Calculated properties

compound, system, functional, remark, result
an isolated pair of neutral Ag and Pt atoms, "lowest electronic state found, positive if the Pt end is positive", scalar-relativistic r2SCAN, -, dipole moment (0.4 Å apart) 0.44 D; dipole moment (0.45 Å apart) -0.01 D; dipole moment (0.5 Å apart) 0.50 D; dipole moment (0.6 Å apart) -1.24 D; dipole moment (0.7 Å apart) 0.00 D; dipole moment (0.8 Å apart) 0.32 D
gaseous RuBr3, name: ruthenium tribromide, ωB97M-V without VV10//ωB97X-D3(BJ), -, dipole moment 0.25 D
gaseous Al2Me6, -, PBE0-D3(BJ), -, dipole moment 0.18 D; HOMO energy -7.48 eV; calculated HOMO-LUMO gap 7.07 eV; zero-point energy 566.7 kJ/mol; standard entropy at 298 K 510 J/(mol K); harmonic wavenumber of the strongest infrared band 717 cm-1
an isolated pair of neutral Ga and W atoms, "lowest electronic state found, positive if the W end is positive", scalar-relativistic r2SCAN, -, dipole moment (0.8 Å apart) 4.12 D; dipole moment (0.9 Å apart) 4.76 D; dipole moment (1 Å apart) 4.46 D; dipole moment (1.1 Å apart) 2.62 D; dipole moment (1.2 Å apart) 2.66 D; dipole moment (1.3 Å apart) 2.62 D
gaseous Mo(NtBu)Me2, name: (tert-butylimido)dimethylmolybdenum, ωB97M-V without VV10//ωB97X-D3(BJ), -, dipole moment 1.17 D
gaseous LaCp3(C2H4), -, PBE0-D3(BJ), -, dipole moment 2.33 D; HOMO energy -5.80 eV; calculated HOMO-LUMO gap 4.58 eV; zero-point energy 797.2 kJ/mol; standard entropy at 298 K 589 J/(mol K); harmonic wavenumber of the strongest infrared band 781 cm-1
gaseous W(C10H9)(allyl)(CO)2 (C10H9 has SMILES Cc1cc2cccc[c-]2c1), "from the crystal with space group P21/c, 4 formula units per primitive cell, hypothetical packing copied from the Mo analogue", rev-vdW-DF2, -, dipole moment 5.10 D; mean W-C bond length 2.266 Å
gaseous Co(nacnac)3, "nacnac: N,N'-dimethyl-2,4-pentanediiminato", PBE0-D3(BJ), -, dipole moment 0.19 D; HOMO energy -4.72 eV; calculated HOMO-LUMO gap 4.33 eV; zero-point energy 1546.3 kJ/mol; standard entropy at 298 K 789 J/(mol K); harmonic wavenumber of the strongest infrared band 1561 cm-1
gaseous Zr(SiH2Cl)Cl3, -, ωB97X-D3(BJ), -, dipole moment 2.60 D
isolated neutral Se–Bi atom pair, "lowest electronic state found, positive if the Bi end is positive", scalar-relativistic r2SCAN, -, dipole moment (1.4 Å apart) -0.68 D; dipole moment (1.5 Å apart) -0.53 D; dipole moment (1.6 Å apart) -0.31 D; dipole moment (1.8 Å apart) 0.32 D; dipole moment (2 Å apart) 1.07 D; dipole moment (2.2 Å apart) 1.82 D
isolated neutral Te–Xe atom pair, "lowest electronic state found, positive if the Xe end is positive", scalar-relativistic r2SCAN, -, dipole moment (0.35 Å apart) 2.11 D; dipole moment (0.4 Å apart) 0.45 D; dipole moment (0.45 Å apart) 0.04 D; dipole moment (0.5 Å apart) -0.32 D; dipole moment (0.6 Å apart) 0.60 D; dipole moment (0.7 Å apart) 0.07 D
an isolated pair of neutral Fe and Co atoms, "lowest electronic state found, positive if the Co end is positive", scalar-relativistic r2SCAN, -, dipole moment (2 Å apart) -0.62 D
gaseous Al(iPr)Cl2, -, PBE0-D3(BJ), -, dipole moment 2.22 D; HOMO energy -7.92 eV; calculated HOMO-LUMO gap 6.88 eV; zero-point energy 252.8 kJ/mol; standard entropy at 298 K 397 J/(mol K); harmonic wavenumber of the strongest infrared band 590 cm-1
gaseous MoH(CH2CHCH2)(SiHCl2)Cp(CO), -, ωB97X-D3(BJ), -, dipole moment 5.95 D
gaseous MnH, name: manganese monohydride, ωB97M-V without VV10//ωB97X-D3(BJ), a ground state's spin is unsure, dipole moment 1.16 D
gaseous [BH2(OtBu)]2, -, PBE0-D3(BJ), -, dipole moment 0.06 D; HOMO energy -6.90 eV; calculated HOMO-LUMO gap 6.75 eV; zero-point energy 789.9 kJ/mol; standard entropy at 298 K 486 J/(mol K); harmonic wavenumber of the strongest infrared band 1175 cm-1
gaseous BF3(SMe2), -, PBE0-D3(BJ), -, dipole moment 5.25 D; HOMO energy -8.23 eV; calculated HOMO-LUMO gap 7.80 eV; zero-point energy 236.0 kJ/mol; standard entropy at 298 K 388 J/(mol K); harmonic wavenumber of the strongest infrared band 606 cm-1
gaseous Ta(allyl)Cl4, -, PBE0-D3(BJ), -, dipole moment 2.84 D; HOMO energy -7.56 eV; calculated HOMO-LUMO gap 4.16 eV; zero-point energy 199.8 kJ/mol; standard entropy at 298 K 458 J/(mol K); harmonic wavenumber of the strongest infrared band 372 cm-1
isolated neutral Se–Hg atom pair, "lowest electronic state found, positive if the Hg end is positive", scalar-relativistic r2SCAN, -, dipole moment (1.4 Å apart) 1.71 D; dipole moment (1.5 Å apart) 2.04 D; dipole moment (1.6 Å apart) 2.36 D; dipole moment (1.8 Å apart) 2.94 D; dipole moment (2 Å apart) 3.47 D; dipole moment (2.2 Å apart) 3.90 D
isolated neutral C–Hg atom pair, "lowest electronic state found, positive if the Hg end is positive", scalar-relativistic r2SCAN, -, dipole moment (0.5 Å apart) -1.46 D; dipole moment (0.6 Å apart) -3.24 D; dipole moment (0.7 Å apart) -2.22 D; dipole moment (0.8 Å apart) -1.68 D; dipole moment (0.9 Å apart) -1.13 D; dipole moment (1 Å apart) -0.49 D
gaseous BaO, name: barium monoxide, ωB97M-V without VV10//ωB97X-D3(BJ), -, dipole moment 8.24 D
isolated neutral V–Ga atom pair, "lowest electronic state found, positive if the Ga end is positive", scalar-relativistic r2SCAN, -, dipole moment (2 Å apart) -1.57 D; dipole moment (2.2 Å apart) -1.84 D
gaseous B(OiPr), name: isopropoxoboron, ωB97M-V without VV10//ωB97X-D3(BJ), -, dipole moment 4.46 D
gaseous ZrFCl, name: chlorofluorozirconium, ωB97M-V without VV10//ωB97X-D3(BJ), -, dipole moment 2.14 D